Relaxed structures from a DFT study of these cases:
- bis(ethylbenzene)molybdenum adsorbed on bare cubic TaN(100), distorted
- the reaction Mo(PhEt)2 → C16H19Mo* + H* (by C-H scission, on the surface's metal atoms; Mo(PhEt)2 = bis(ethylbenzene)molybdenum) on bare cubic TaN(100), distorted
- the reaction Mo(PhEt)2 → C16H19Mo* + H* (by C-H scission, with the H going to the surface's N; Mo(PhEt)2 = bis(ethylbenzene)molybdenum) on bare cubic TaN(100), distorted

They can include metastable forms and reference structures, such as a clean host or a free molecule. Learned potentials proposed many of the starting structures, and made any amorphous part.

A slab (C16H20MoN48Ta48), relaxed in r2SCAN+rVV10 with the first 32 atoms held:
133
Lattice="12.4087 0 0 0 12.4087 0 0 0 27.5" pbc="T T F"
N 0 0 6
N 3.102 0 6
N 6.204 0 6
N 9.306 0 6
Ta 1.551 1.551 6
Ta 4.653 1.551 6
Ta 7.755 1.551 6
Ta 10.858 1.551 6
N 0 3.102 6
N 3.102 3.102 6
N 6.204 3.102 6
N 9.306 3.102 6
Ta 1.551 4.653 6
Ta 4.653 4.653 6
Ta 7.755 4.653 6
Ta 10.858 4.653 6
N 0 6.204 6
N 3.102 6.204 6
N 6.204 6.204 6
N 9.306 6.204 6
Ta 1.551 7.755 6
Ta 4.653 7.755 6
Ta 7.755 7.755 6
Ta 10.858 7.755 6
N 0 9.306 6
N 3.102 9.306 6
N 6.204 9.306 6
N 9.306 9.306 6
Ta 1.551 10.858 6
Ta 4.653 10.858 6
Ta 7.755 10.858 6
Ta 10.858 10.858 6
N 4.656 1.346 8.108
N 10.845 1.385 8.125
N 1.6 1.725 8.106
N 7.779 1.735 8.134
Ta 3.308 3.083 8.15
Ta 9.463 3.121 8.113
N 1.602 4.466 8.107
N 7.76 4.481 8.149
N 4.596 4.834 8.107
N 10.858 4.835 8.148
Ta 9.156 6.195 8.122
N 4.595 7.572 8.102
N 10.846 7.58 8.149
N 1.607 7.949 8.106
N 7.771 7.92 8.138
Ta 9.467 9.304 8.111
N 1.598 10.685 8.112
N 7.766 10.671 8.127
N 10.854 11.03 8.136
N 4.661 11.061 8.103
Ta 9.158 12.401 8.114
Ta 0.151 0.001 8.191
Ta 2.913 0 8.157
Ta 6.067 3.104 8.217
Ta 12.328 3.108 8.224
Ta 0.142 6.21 8.191
Ta 2.88 6.207 8.157
Ta 6.284 6.202 8.228
Ta 3.308 9.327 8.153
Ta 6.069 9.302 8.221
Ta 12.329 9.306 8.226
Ta 6.352 12.405 8.268
Ta 7.656 1.463 10.224
Ta 1.43 1.636 10.219
Ta 4.72 1.604 10.207
Ta 10.984 1.676 10.226
Ta 10.992 4.545 10.248
Ta 1.44 4.563 10.228
Ta 4.771 4.715 10.227
Ta 7.635 4.758 10.247
Ta 7.632 7.639 10.241
Ta 4.77 7.694 10.224
Ta 1.444 7.843 10.228
Ta 11.001 7.866 10.248
Ta 10.99 10.738 10.246
Ta 1.429 10.769 10.227
Ta 4.714 10.81 10.203
N 3.062 0 10.336
N 9.331 0.01 10.299
N 3.076 6.203 10.349
N 9.302 6.201 10.348
N 9.326 9.292 10.316
Ta 7.672 10.976 10.255
N 3.134 3.123 10.418
N 9.32 3.108 10.356
N 3.136 9.288 10.422
N 12.388 0.001 10.52
N 12.39 6.203 10.548
N 6.075 0.012 10.619
N 6.246 3.108 10.613
N 6.249 9.302 10.589
N 0.017 3.104 10.943
N 6.174 6.205 10.903
N 0.026 9.297 10.958
H 12.074 0.965 12.934
H 8.563 9.405 12.898
H 6.635 11.024 12.932
C 8.744 10.464 13.046
C 7.655 11.387 13.011
C 7.906 0.37 13.249
H 7.074 1.068 13.273
H 10.878 10.211 13.345
C 10.073 10.934 13.271
H 0.512 11.089 13.409
C 9.233 0.819 13.49
C 10.326 12.317 13.53
H 9.413 1.872 13.683
C 11.706 0.435 13.825
C 0.327 11.799 14.221
H 1.279 12.276 14.46
H 11.618 1.197 14.605
Mo 8.726 11.59 14.984
H 12.407 11.23 15.094
H 10.114 8.346 15.957
H 7.731 8.957 16.181
H 6.049 10.802 16.255
H 11.389 9.472 16.391
C 8.046 9.964 16.43
C 7.091 11.012 16.464
C 10.411 9.092 16.699
C 9.416 10.217 16.693
H 6.777 0.725 16.796
C 7.502 12.329 16.777
C 8.867 0.187 17.037
C 9.817 11.547 16.993
H 10.863 11.755 17.191
H 9.188 1.198 17.259
H 11.246 7.627 18.071
C 10.518 8.439 18.079
H 9.555 8.032 18.391
H 10.83 9.168 18.83

A slab (C16H20MoN48Ta48), relaxed in r2SCAN+rVV10 with the first 32 atoms held:
133
Lattice="12.4087 0 0 0 12.4087 0 0 0 27.5" pbc="T T F"
N 0 0 6
N 3.102 0 6
N 6.204 0 6
N 9.306 0 6
Ta 1.551 1.551 6
Ta 4.653 1.551 6
Ta 7.755 1.551 6
Ta 10.858 1.551 6
N 0 3.102 6
N 3.102 3.102 6
N 6.204 3.102 6
N 9.306 3.102 6
Ta 1.551 4.653 6
Ta 4.653 4.653 6
Ta 7.755 4.653 6
Ta 10.858 4.653 6
N 0 6.204 6
N 3.102 6.204 6
N 6.204 6.204 6
N 9.306 6.204 6
Ta 1.551 7.755 6
Ta 4.653 7.755 6
Ta 7.755 7.755 6
Ta 10.858 7.755 6
N 0 9.306 6
N 3.102 9.306 6
N 6.204 9.306 6
N 9.306 9.306 6
Ta 1.551 10.858 6
Ta 4.653 10.858 6
Ta 7.755 10.858 6
Ta 10.858 10.858 6
Ta 9.167 0.012 8.108
N 4.617 1.359 8.104
N 1.603 1.734 8.105
N 7.764 1.734 8.148
Ta 9.442 3.116 8.115
N 1.613 4.464 8.105
N 7.75 4.526 8.094
N 4.611 4.84 8.097
N 10.865 4.823 8.133
Ta 9.162 6.227 8.115
N 4.629 7.578 8.113
N 10.886 7.584 8.122
N 1.594 7.95 8.091
N 7.726 7.891 8.142
Ta 3.331 9.311 8.142
Ta 9.417 9.26 8.129
N 1.591 10.676 8.093
N 7.776 10.689 8.142
N 10.831 11.008 8.143
N 4.613 11.054 8.096
Ta 0.147 0.003 8.188
Ta 2.891 0 8.162
Ta 6.303 0.004 8.231
N 10.848 1.39 8.152
Ta 3.33 3.096 8.168
Ta 6.06 3.128 8.207
Ta 12.33 3.103 8.23
Ta 0.169 6.2 8.194
Ta 2.906 6.214 8.161
Ta 6.049 9.291 8.197
Ta 12.32 9.31 8.238
Ta 6.296 6.209 8.314
Ta 7.628 1.419 10.248
Ta 4.773 1.46 10.222
Ta 1.433 1.632 10.224
Ta 10.988 1.674 10.245
Ta 11.006 4.547 10.235
Ta 1.441 4.558 10.223
N 9.371 6.212 10.23
Ta 1.418 7.829 10.211
Ta 10.972 7.865 10.224
Ta 10.969 10.749 10.236
Ta 1.419 10.797 10.21
Ta 4.769 10.956 10.209
Ta 7.633 10.971 10.24
N 9.328 3.1 10.333
Ta 4.784 4.711 10.285
N 3.079 6.201 10.339
N 3.103 9.357 10.275
N 3.063 0.001 10.371
N 3.133 3.084 10.36
Ta 7.73 4.742 10.406
Ta 4.801 7.647 10.354
N 9.315 9.302 10.364
N 9.299 12.407 10.35
N 12.364 0.01 10.546
N 6.252 3.085 10.528
N 12.394 6.2 10.539
Ta 7.582 7.584 10.5
N 6.242 9.319 10.483
N 0.032 3.1 10.933
N 0.024 9.312 10.882
N 6.187 12.401 10.929
N 6.113 6.096 11.075
H 3.566 8.539 12.076
H 9.114 7.231 12.349
C 8.307 5.172 12.541
H 9.323 4.738 12.691
C 8.258 6.682 12.771
C 4.178 8.019 12.82
H 2.983 6.178 12.974
Mo 5.931 6.724 13.088
H 5.631 9.619 13.1
H 6.983 3.509 13.2
C 7.307 4.524 13.421
C 3.667 6.852 13.477
C 5.194 8.753 13.597
H 8.25 9.272 13.554
H 10.493 8.228 14.021
C 7.906 7.24 14.064
H 4.219 11.397 14.074
C 8.388 8.614 14.422
C 6.838 5.1 14.584
C 4.17 6.617 14.768
C 9.862 8.607 14.829
C 7.196 6.432 14.965
C 4.911 8.891 15.039
H 10.202 9.615 15.071
H 6.158 4.545 15.219
H 3.939 5.667 15.238
H 7.775 9.017 15.232
C 4.09 11.262 15.151
H 3.061 10.942 15.326
H 6.097 10.593 15.521
C 4.436 7.782 15.632
H 4.237 12.232 15.629
H 10.023 7.972 15.703
C 5.077 10.224 15.695
H 6.867 6.834 15.914
H 4.167 7.739 16.682
H 4.952 10.12 16.776

A slab (C16H20MoN48Ta48), relaxed in r2SCAN+rVV10 with the first 32 atoms held:
133
Lattice="12.4087 0 0 0 12.4087 0 0 0 27.5" pbc="T T F"
N 0 0 6
N 3.102 0 6
N 6.204 0 6
N 9.306 0 6
Ta 1.551 1.551 6
Ta 4.653 1.551 6
Ta 7.755 1.551 6
Ta 10.858 1.551 6
N 0 3.102 6
N 3.102 3.102 6
N 6.204 3.102 6
N 9.306 3.102 6
Ta 1.551 4.653 6
Ta 4.653 4.653 6
Ta 7.755 4.653 6
Ta 10.858 4.653 6
N 0 6.204 6
N 3.102 6.204 6
N 6.204 6.204 6
N 9.306 6.204 6
Ta 1.551 7.755 6
Ta 4.653 7.755 6
Ta 7.755 7.755 6
Ta 10.858 7.755 6
N 0 9.306 6
N 3.102 9.306 6
N 6.204 9.306 6
N 9.306 9.306 6
Ta 1.551 10.858 6
Ta 4.653 10.858 6
Ta 7.755 10.858 6
Ta 10.858 10.858 6
N 4.645 1.359 8.142
N 10.85 1.362 8.133
N 1.591 1.731 8.105
N 7.805 1.716 8.112
Ta 3.298 3.096 8.119
Ta 9.493 3.102 8.127
N 1.593 4.469 8.112
N 7.803 4.48 8.107
N 4.645 4.836 8.126
N 10.849 4.842 8.135
Ta 9.144 6.209 8.143
N 4.637 7.549 8.118
N 1.613 7.926 8.097
N 7.773 7.944 8.111
Ta 3.306 9.298 8.128
Ta 9.486 9.307 8.111
N 1.612 10.682 8.101
N 7.767 10.664 8.105
N 10.848 11.031 8.147
N 4.636 11.051 8.128
Ta 9.143 12.396 8.143
Ta 2.913 0.009 8.159
Ta 6.121 3.097 8.214
Ta 12.329 3.103 8.221
Ta 0.14 6.207 8.204
Ta 2.913 6.192 8.161
Ta 6.338 6.204 8.237
N 10.844 7.579 8.158
Ta 12.337 9.302 8.212
Ta 0.141 12.403 8.202
Ta 6.34 12.407 8.245
Ta 6.063 9.297 8.252
Ta 1.447 1.604 10.219
Ta 4.775 1.641 10.247
Ta 7.654 1.605 10.224
Ta 10.975 1.646 10.238
Ta 4.774 4.546 10.235
Ta 1.441 4.59 10.225
Ta 7.661 4.602 10.218
Ta 10.972 4.55 10.238
Ta 7.698 7.68 10.199
Ta 1.435 7.812 10.212
Ta 11.023 10.742 10.246
Ta 1.447 10.794 10.214
Ta 4.766 10.793 10.222
Ta 7.702 10.944 10.206
N 9.311 0.017 10.347
N 3.081 6.194 10.311
Ta 4.767 7.842 10.262
Ta 11.016 7.862 10.254
N 3.086 12.405 10.328
N 3.123 3.098 10.411
N 9.319 3.098 10.417
N 9.301 6.189 10.356
N 3.113 9.312 10.355
N 9.347 9.303 10.352
N 6.155 0.023 10.627
N 12.384 0.003 10.57
N 6.166 6.173 10.573
N 12.381 6.192 10.573
N 6.333 9.319 10.595
N 0.026 3.097 10.878
N 6.234 3.104 10.888
N 0.049 9.304 10.941
H 7.49 11.712 12.64
H 3.525 7.136 12.71
H 8.648 10.334 12.68
C 4.323 7.834 12.952
H 3.02 9.586 12.973
H 5.838 6.278 13.166
C 4.013 9.215 13.195
C 5.619 7.33 13.304
C 8.177 11.13 13.27
H 8.968 11.813 13.586
C 5.032 10.093 13.653
C 6.615 8.218 13.781
H 4.804 11.142 13.821
H 7.6 7.837 14.034
C 6.328 9.598 13.971
C 7.402 10.534 14.446
H 2.768 5.35 14.839
H 1.58 6.641 14.75
H 6.952 11.337 15.036
Mo 4.774 8.357 15.102
H 8.088 9.995 15.105
C 2.222 6.084 15.44
H 0.661 4.682 15.998
H 1.886 8.747 16.013
C 3.204 7.028 16.073
H 4.775 5.549 16.293
C 2.856 8.381 16.333
C 1.363 5.364 16.48
C 4.487 6.577 16.489
C 3.772 9.267 16.951
H 0.791 6.08 17.074
C 5.401 7.456 17.119
H 3.497 10.303 17.107
H 1.985 4.785 17.165
C 5.053 8.809 17.342
H 6.383 7.097 17.401
H 5.754 9.483 17.819

A slab (C16H20MoN48Ta48), relaxed in r2SCAN+rVV10 with the first 32 atoms held:
133
Lattice="12.4087 0 0 0 12.4087 0 0 0 27.5" pbc="T T F"
N 0 0 6
N 3.102 0 6
N 6.204 0 6
N 9.306 0 6
Ta 1.551 1.551 6
Ta 4.653 1.551 6
Ta 7.755 1.551 6
Ta 10.858 1.551 6
N 0 3.102 6
N 3.102 3.102 6
N 6.204 3.102 6
N 9.306 3.102 6
Ta 1.551 4.653 6
Ta 4.653 4.653 6
Ta 7.755 4.653 6
Ta 10.858 4.653 6
N 0 6.204 6
N 3.102 6.204 6
N 6.204 6.204 6
N 9.306 6.204 6
Ta 1.551 7.755 6
Ta 4.653 7.755 6
Ta 7.755 7.755 6
Ta 10.858 7.755 6
N 0 9.306 6
N 3.102 9.306 6
N 6.204 9.306 6
N 9.306 9.306 6
Ta 1.551 10.858 6
Ta 4.653 10.858 6
Ta 7.755 10.858 6
Ta 10.858 10.858 6
Ta 9.193 0.058 8.119
N 4.617 1.359 8.102
N 10.897 1.381 8.149
N 1.589 1.725 8.1
Ta 9.409 3.053 8.113
N 1.599 4.454 8.109
N 7.755 4.53 8.108
N 4.598 4.832 8.112
N 10.828 4.789 8.124
Ta 2.894 6.193 8.122
Ta 9.155 6.242 8.11
N 10.888 7.572 8.132
N 1.591 7.933 8.103
N 7.725 7.913 8.148
Ta 3.339 9.3 8.149
Ta 9.441 9.257 8.123
N 1.602 10.662 8.097
N 7.809 10.721 8.132
N 4.609 11.048 8.092
N 10.831 11.005 8.142
Ta 6.296 0.009 8.244
N 7.714 1.726 8.152
Ta 3.322 3.087 8.17
Ta 6.046 3.133 8.208
Ta 12.325 3.092 8.241
Ta 0.153 6.188 8.199
N 4.629 7.59 8.172
Ta 6.051 9.308 8.156
Ta 12.336 9.291 8.24
Ta 0.161 12.39 8.193
Ta 2.887 12.405 8.161
Ta 6.258 6.224 8.321
Ta 4.772 1.48 10.223
Ta 1.432 1.616 10.222
Ta 10.978 1.654 10.246
Ta 1.429 4.541 10.213
Ta 10.993 4.528 10.231
N 3.044 6.124 10.226
N 9.348 6.208 10.236
Ta 1.445 7.817 10.236
Ta 10.992 7.869 10.239
Ta 10.987 10.733 10.24
Ta 1.424 10.764 10.222
Ta 4.78 10.976 10.204
Ta 7.639 10.991 10.23
Ta 7.633 1.437 10.255
N 3.128 3.09 10.348
N 9.31 3.095 10.33
Ta 4.822 4.792 10.307
N 3.13 9.348 10.302
N 9.331 9.302 10.345
N 9.31 0.002 10.359
Ta 7.701 4.755 10.437
Ta 7.577 7.586 10.37
N 6.244 9.318 10.416
N 3.07 12.406 10.368
N 6.242 3.1 10.537
N 12.385 6.184 10.533
N 12.375 12.401 10.545
Ta 4.682 7.691 10.554
N 6.19 0.008 10.93
N 0.019 3.078 10.928
N 0.02 9.305 10.936
N 6.141 6.194 11.193
H 8.972 7.158 12.238
C 3.547 7.481 12.439
H 2.467 7.831 12.421
C 8.291 5.056 12.588
H 4.588 9.445 12.551
H 9.28 4.557 12.725
H 3.293 5.285 12.65
C 8.331 6.541 12.883
C 4.557 8.429 12.957
C 3.752 6.17 13.098
H 6.804 3.532 13.302
Mo 6.068 6.58 13.356
C 7.254 4.498 13.516
H 8.716 9.108 13.623
H 10.837 7.806 13.923
C 8.181 7.125 14.163
C 5.015 8.356 14.317
H 6.304 10.047 14.255
C 4.123 6.069 14.449
C 8.833 8.436 14.482
H 3.954 10.901 14.493
C 7.045 5.031 14.783
C 10.324 8.25 14.779
H 3.993 5.15 15.008
H 10.801 9.208 14.996
C 5.611 9.575 14.958
C 7.499 6.339 15.122
C 4.688 7.209 15.076
H 8.341 8.912 15.333
C 4.527 10.576 15.364
H 6.416 4.505 15.494
H 10.473 7.589 15.636
H 6.192 9.285 15.839
H 4.966 11.46 15.828
H 7.313 6.737 16.113
H 4.978 7.16 16.119
H 3.828 10.127 16.073

A slab (C16H20MoN48Ta48), relaxed in r2SCAN+rVV10 with the first 32 atoms held:
133
Lattice="12.4087 0 0 0 12.4087 0 0 0 27.5" pbc="T T F"
N 0 0 6
N 3.102 0 6
N 6.204 0 6
N 9.306 0 6
Ta 1.551 1.551 6
Ta 4.653 1.551 6
Ta 7.755 1.551 6
Ta 10.858 1.551 6
N 0 3.102 6
N 3.102 3.102 6
N 6.204 3.102 6
N 9.306 3.102 6
Ta 1.551 4.653 6
Ta 4.653 4.653 6
Ta 7.755 4.653 6
Ta 10.858 4.653 6
N 0 6.204 6
N 3.102 6.204 6
N 6.204 6.204 6
N 9.306 6.204 6
Ta 1.551 7.755 6
Ta 4.653 7.755 6
Ta 7.755 7.755 6
Ta 10.858 7.755 6
N 0 9.306 6
N 3.102 9.306 6
N 6.204 9.306 6
N 9.306 9.306 6
Ta 1.551 10.858 6
Ta 4.653 10.858 6
Ta 7.755 10.858 6
Ta 10.858 10.858 6
N 4.607 1.38 8.111
N 10.837 1.363 8.136
N 7.763 1.719 8.126
N 1.542 1.757 8.095
Ta 9.457 3.102 8.117
N 1.538 4.446 8.085
N 7.762 4.483 8.125
N 4.611 4.825 8.108
N 10.841 4.836 8.136
Ta 9.153 6.208 8.117
N 4.604 7.565 8.108
N 10.848 7.586 8.147
N 1.614 7.934 8.106
N 7.767 7.933 8.148
Ta 9.461 9.308 8.118
N 1.613 10.677 8.106
N 7.763 10.679 8.148
N 4.603 11.048 8.106
N 10.85 11.028 8.146
Ta 9.151 12.401 8.117
Ta 0.135 0 8.223
Ta 2.901 0.02 8.152
Ta 3.287 3.104 8.158
Ta 6.053 3.101 8.189
Ta 0.139 6.204 8.227
Ta 2.902 6.181 8.157
Ta 6.288 6.208 8.226
Ta 3.327 9.307 8.156
Ta 6.067 9.307 8.19
Ta 12.332 9.307 8.223
Ta 6.285 12.405 8.225
Ta 12.243 3.101 8.273
Ta 7.625 1.428 10.229
Ta 1.5 1.482 10.196
Ta 4.779 1.469 10.226
Ta 1.499 4.719 10.197
Ta 4.778 4.733 10.224
Ta 7.623 4.774 10.228
Ta 7.62 7.648 10.247
Ta 4.76 7.665 10.229
Ta 1.434 7.837 10.225
Ta 10.981 7.878 10.247
Ta 10.981 10.746 10.248
Ta 1.433 10.787 10.228
Ta 4.76 10.946 10.228
Ta 7.618 10.963 10.248
Ta 10.956 1.659 10.267
N 3.148 3.098 10.335
N 9.276 3.103 10.275
Ta 10.949 4.55 10.266
N 9.31 9.306 10.348
N 3.075 6.231 10.429
N 9.287 6.212 10.353
N 3.133 9.307 10.354
N 3.073 12.385 10.428
N 9.288 12.398 10.353
N 0.145 3.104 10.548
N 6.228 3.101 10.536
N 12.365 6.221 10.575
N 6.222 9.305 10.55
N 12.37 12.398 10.595
N 6.188 6.206 10.94
N 0.026 9.309 10.929
N 6.189 12.405 10.944
H 1.463 4.379 12.52
H 10.591 0.618 13.121
C 10.64 1.701 13.059
H 8.463 1.941 13.07
C 9.42 2.454 13.123
C 9.489 3.868 13.135
H 8.587 4.473 13.095
C 10.77 4.514 13.114
H 10.791 5.593 13.224
H 0.43 6.536 13.177
H 0.394 1.744 13.347
C 11.901 2.347 13.29
C 11.984 3.771 13.344
C 0.906 4.443 13.487
C 0.876 5.893 13.939
H 1.889 6.254 14.128
H 1.524 3.838 14.158
Mo 10.559 3.058 14.927
H 0.292 6.001 14.856
H 8.015 2.271 16.411
H 9.826 0.534 16.493
C 10.07 1.585 16.578
C 9.044 2.569 16.57
H 1.432 3.059 16.609
H 0.95 4.748 16.642
H 8.583 4.683 16.628
C 9.367 3.938 16.682
H 12.202 1.256 16.793
C 11.411 1.999 16.775
C 10.719 4.348 16.8
C 11.751 3.367 16.884
H 10.964 5.399 16.894
C 0.77 3.775 17.105
C 1.109 3.843 18.596
H 2.147 4.143 18.748
H 0.961 2.872 19.072
H 0.468 4.563 19.107

A slab (C16H20MoN48Ta48), relaxed in r2SCAN+rVV10 with the first 32 atoms held:
133
Lattice="12.4087 0 0 0 12.4087 0 0 0 27.5" pbc="T T F"
N 0 0 6
N 3.102 0 6
N 6.204 0 6
N 9.306 0 6
Ta 1.551 1.551 6
Ta 4.653 1.551 6
Ta 7.755 1.551 6
Ta 10.858 1.551 6
N 0 3.102 6
N 3.102 3.102 6
N 6.204 3.102 6
N 9.306 3.102 6
Ta 1.551 4.653 6
Ta 4.653 4.653 6
Ta 7.755 4.653 6
Ta 10.858 4.653 6
N 0 6.204 6
N 3.102 6.204 6
N 6.204 6.204 6
N 9.306 6.204 6
Ta 1.551 7.755 6
Ta 4.653 7.755 6
Ta 7.755 7.755 6
Ta 10.858 7.755 6
N 0 9.306 6
N 3.102 9.306 6
N 6.204 9.306 6
N 9.306 9.306 6
Ta 1.551 10.858 6
Ta 4.653 10.858 6
Ta 7.755 10.858 6
Ta 10.858 10.858 6
N 4.604 1.365 8.104
N 10.847 1.379 8.139
N 1.608 1.74 8.105
N 7.774 1.719 8.146
Ta 9.456 3.11 8.104
N 1.603 4.473 8.103
N 7.763 4.482 8.138
N 10.859 4.831 8.14
N 4.631 4.853 8.089
Ta 9.168 6.205 8.124
N 4.628 7.561 8.1
N 10.849 7.587 8.147
N 1.604 7.942 8.106
N 7.77 7.93 8.141
Ta 9.453 9.31 8.116
N 1.602 10.669 8.103
N 7.762 10.683 8.145
N 4.608 11.045 8.101
N 10.855 11.028 8.147
Ta 9.161 12.398 8.12
Ta 0.148 0.001 8.194
Ta 2.888 -0.001 8.161
Ta 3.322 3.114 8.162
Ta 6.057 3.102 8.198
Ta 12.333 3.103 8.22
Ta 0.153 6.21 8.192
Ta 2.898 6.206 8.163
Ta 3.32 9.3 8.154
Ta 6.062 9.307 8.202
Ta 12.325 9.306 8.232
Ta 6.298 12.407 8.232
Ta 6.317 6.205 8.253
Ta 4.77 1.448 10.217
Ta 1.433 1.637 10.226
Ta 10.994 1.67 10.232
Ta 10.997 4.538 10.234
Ta 1.431 4.572 10.225
Ta 4.757 4.71 10.211
Ta 4.758 7.719 10.214
Ta 7.651 7.656 10.237
Ta 1.437 7.833 10.225
Ta 10.991 7.871 10.247
Ta 10.988 10.745 10.247
Ta 1.439 10.783 10.224
Ta 4.771 10.92 10.223
Ta 7.634 10.967 10.246
Ta 7.63 1.435 10.268
N 9.321 3.103 10.286
Ta 7.651 4.763 10.263
N 9.305 0 10.351
N 3.141 3.096 10.373
N 3.068 6.208 10.365
N 9.312 6.206 10.359
N 3.141 9.31 10.381
N 9.319 9.308 10.351
N 3.067 12.407 10.367
N 12.38 0.002 10.549
N 6.231 3.096 10.473
N 12.384 6.206 10.551
N 6.242 9.308 10.569
N 6.162 6.226 10.819
N 0.026 3.104 10.943
N 0.03 9.309 10.92
N 6.169 12.383 10.922
H 4.782 4.24 12.545
H 10.252 2.056 13.148
C 8.099 1.684 13.225
C 9.264 2.505 13.212
C 9.112 3.914 13.212
C 7.803 4.492 13.235
H 9.982 4.564 13.152
H 8.209 0.606 13.283
H 7.718 5.569 13.33
C 6.809 2.264 13.415
C 6.64 3.678 13.446
H 5.944 1.613 13.495
H 5.651 6.382 13.472
C 5.26 4.252 13.555
H 4.643 3.555 14.13
C 5.156 5.657 14.12
H 4.11 5.955 14.208
Mo 8.121 3.094 15.048
H 5.616 5.704 15.109
H 9.066 6.438 16.241
H 7.329 6.414 16.494
H 10.496 1.902 16.558
H 10.44 4.388 16.565
C 9.552 2.418 16.697
C 9.519 3.829 16.697
H 8.375 0.589 16.806
C 8.352 1.671 16.806
C 8.291 4.54 16.804
C 8.278 6.039 16.886
C 7.128 2.366 16.984
C 7.103 3.778 16.984
H 6.203 1.81 17.076
H 6.154 4.296 17.077
C 8.478 6.535 18.319
H 8.468 7.626 18.361
H 9.432 6.189 18.721
H 7.688 6.162 18.973

A slab (C16H20MoN48Ta48), relaxed in r2SCAN+rVV10 with the first 32 atoms held:
133
Lattice="12.4087 0 0 0 12.4087 0 0 0 27.5" pbc="T T F"
N 0 0 6
N 3.102 0 6
N 6.204 0 6
N 9.306 0 6
Ta 1.551 1.551 6
Ta 4.653 1.551 6
Ta 7.755 1.551 6
Ta 10.858 1.551 6
N 0 3.102 6
N 3.102 3.102 6
N 6.204 3.102 6
N 9.306 3.102 6
Ta 1.551 4.653 6
Ta 4.653 4.653 6
Ta 7.755 4.653 6
Ta 10.858 4.653 6
N 0 6.204 6
N 3.102 6.204 6
N 6.204 6.204 6
N 9.306 6.204 6
Ta 1.551 7.755 6
Ta 4.653 7.755 6
Ta 7.755 7.755 6
Ta 10.858 7.755 6
N 0 9.306 6
N 3.102 9.306 6
N 6.204 9.306 6
N 9.306 9.306 6
Ta 1.551 10.858 6
Ta 4.653 10.858 6
Ta 7.755 10.858 6
Ta 10.858 10.858 6
N 1.563 7.929 8.037
N 4.609 1.36 8.099
N 10.797 1.397 8.118
N 7.774 1.725 8.108
N 1.587 1.754 8.116
Ta 9.439 3.153 8.126
N 1.579 4.463 8.124
N 4.684 4.838 8.129
N 10.887 4.84 8.102
Ta 6.404 6.219 8.081
Ta 9.135 6.19 8.117
N 4.654 7.592 8.101
N 10.866 7.56 8.105
Ta 3.286 9.295 8.141
Ta 9.475 9.296 8.141
N 1.535 10.674 8.114
N 7.77 10.667 8.14
N 4.623 11.016 8.113
N 10.844 11.027 8.11
Ta 9.131 12.394 8.117
Ta 0.103 0.013 8.206
Ta 3.305 3.108 8.16
Ta 6.048 3.109 8.165
Ta 12.283 3.102 8.224
N 7.747 4.513 8.21
Ta 2.956 6.212 8.177
N 7.795 7.923 8.189
Ta 2.91 12.404 8.161
Ta 6.292 12.391 8.227
Ta 0.176 6.21 8.258
Ta 6.067 9.279 8.257
Ta 12.279 9.276 8.254
Ta 4.752 1.434 10.207
Ta 1.497 1.534 10.218
Ta 7.646 1.461 10.21
Ta 10.993 1.553 10.214
Ta 10.917 4.585 10.201
Ta 1.445 4.676 10.219
N 6.27 6.095 10.209
N 9.317 6.222 10.234
Ta 10.968 7.84 10.197
Ta 1.495 10.946 10.217
Ta 4.753 10.914 10.233
Ta 10.962 10.858 10.214
Ta 7.666 10.994 10.244
N 9.331 3.043 10.311
Ta 4.646 4.622 10.276
N 3.086 9.357 10.308
N 9.323 0.013 10.4
N 3.122 3.083 10.419
N 6.228 3.102 10.371
N 3.087 6.2 10.392
Ta 1.502 7.726 10.398
Ta 7.653 7.762 10.371
N 9.324 9.31 10.397
N 3.086 0.007 10.482
Ta 4.761 7.733 10.514
N 6.268 9.409 10.546
N 12.322 6.188 10.579
N 0.062 9.359 10.596
N 12.401 0.013 10.739
N 0.049 3.096 10.697
Ta 7.856 4.613 10.845
N 6.201 0.002 10.892
H 1.497 7.633 12.172
Mo 6.182 6.248 12.28
C 4.575 7.993 12.65
C 8.997 4.682 12.735
C 7.987 3.638 12.839
H 5.375 10.001 12.782
H 8.298 2.602 12.948
H 10.053 4.456 12.885
H 9.201 6.833 12.871
H 3.665 6.047 12.998
C 8.505 6.021 13.064
C 4.886 9.201 13.336
H 5.923 3.315 13.449
C 6.718 4.055 13.421
C 4.043 6.957 13.463
H 7.703 8.983 13.476
H 4.658 12.104 13.7
H 6.327 11.614 13.969
C 7.523 6.257 14.086
H 9.268 8.582 14.202
C 6.597 5.187 14.26
C 8.203 8.707 14.41
C 5.391 11.862 14.475
C 4.6 9.424 14.67
C 3.763 7.161 14.825
H 5.784 5.265 14.97
C 7.581 7.449 15.007
H 5.563 0.355 15.065
H 8.104 9.544 15.103
H 6.567 7.669 15.35
H 3.308 6.363 15.402
C 4.016 8.378 15.415
C 4.906 10.727 15.364
H 8.15 7.164 15.902
H 4.007 11.044 15.905
H 5.653 10.532 16.144
H 3.776 8.54 16.461
